Computed values

With DFT (r2SCAN), we obtain for Cu4SnSb (F-43m) a CIE 1976 lightness of 88, an a* (CIELAB colour) of -1, a colour coordinate b* of 3 and a CIELAB chroma C* of 3.
With DFT (r2SCAN), we obtain for Cu2FeSiS4 (I-42m) an average net Bader charge per Cu atom of 0.55 e, an average net Bader charge per Fe atom of 1.06 e, an average net Bader charge per Si atom of 2.60 e and an average net Bader charge per S atom of -1.19 e.
With r²SCAN+rVV10, we obtain for F7GeTa (P2_1/m) a per-atom electron population of the occupied F(2p) states of 5.5 and a normalized first moment of the occupied F 2p projected density of states about the VBM of -3.33 eV.
Calculations on CoGa2Sm (Cmmm) with DFT (r2SCAN) yield a Fermi-level density of states of 0.53 per eV per atom.
Calculations on Bi2ClS4Y (C2/m) with r²SCAN+rVV10 yield an atomic volume of 24.2 Å3/atom.
Calculations on Sr2IO5 (C2) with DFT (r2SCAN) yield a formation energy from the elements of -1.81 eV/atom.
Calculations on La2Ni2Pd (P4/mbm) with DFT (r2SCAN) yield an interband contribution to ε2 at 3 eV of 14 and an interband contribution to ε2 at 5 eV of 8.5.
Calculations on C2CoLa (Amm2) with DFT (r2SCAN) yield a C44 of 125 GPa, a C55 of 67.1 GPa and a C66 of 66.9 GPa.
Calculations on Cu2La4O (I4/mmm) with DFT (r2SCAN) yield a Fermi-level density of states of 0.88 per eV per atom.
With r²SCAN+rVV10, we obtain for Np2Rb2Se6Sn (C2/m) a formation energy from the elements of -1.41 eV/atom.
Calculations on Mg4Pt3Ag (R-3m) with DFT (r2SCAN) yield a reflectance at 450 nm of 67 %, a reflectance at 550 nm of 66 %, a reflectance at 633 nm of 69 % and a reflectance at 650 nm of 70 %.
With r²SCAN+rVV10, we obtain for GeTe (Pnma) a CBM effective mass of 0.25 m_e.